DFT results

With DFT-PBEsol, we obtain for the IrPd(10-11) surface (R-3m) (9.4 Å thick film) a density of states within about 0.2 eV of the Fermi level of 1.328 states/eV per atom.

Calculations on the rock-salt ZrN(001) surface (9.1 Å thick film) with DFT (LDA) yield a density of states within about 0.2 eV of the Fermi level of 0.474 states/eV per atom.

Calculations on a (010) film of TiSi (about 8 Å thick, with Hf for the outermost Ti) with DFT-PBE yield a density of states within about 0.2 eV of the Fermi level of 0.609 states/eV per atom.

With DFT-PBE, we obtain for the NbTaC(11-20) surface (P3m1) (6.3 Å thick film) a density of states within about 0.2 eV of the Fermi level of 0.945 states/eV per atom.

With DFT-PBEsol, we obtain for the NiFeMn(100) surface (I4mm) (3.6 Å thick film) a density of states within about 0.2 eV of the Fermi level of 1.230 states/eV per atom, a spin polarisation near the Fermi level of -30.34 % and a largest spin moment on one atom of 3.390 μB.

Calculations on the hcp Ag(10-10) surface (P63/mmc) (9.9 Å thick film) with DFT-PBEsol yield a density of states within about 0.2 eV of the Fermi level of 0.289 states/eV per atom.

With revPBE, we obtain for the Sn2La(100) surface (Cmmm) (9.1 Å thick film) (remark: doubtful) a density of states within about 0.2 eV of the Fermi level of 0.338 states/eV per atom.

With SCAN, we obtain for the Cu5W(10-10) surface (P6322) (11.6 Å thick film) a density of states within about 0.2 eV of the Fermi level of 0.692 states/eV per atom.

With WC, we obtain for the C11b WSi2(100) surface (9.7 Å thick film) a density of states within about 0.2 eV of the Fermi level of 0.523 states/eV per atom.

Calculations on W3GeSi5 (Cm) with DFT-PBE (remark: doubtful) yield a density of states within about 0.2 eV of the Fermi level of 0.099 states/eV per atom.

Calculations on the (110) surface of Mg3La (Fm-3m) (7.9 Å film) with DFT-r2SCAN yield a density of states within about 0.2 eV of the Fermi level of 0.722 states/eV per atom.

With DFT-PBEsol, we obtain for a thin (001)-oriented layer of TiSi2 (about 7 Å thick, with molybdenum in place of the outermost silicon) a density of states within about 0.2 eV of the Fermi level of 0.743 states/eV per atom.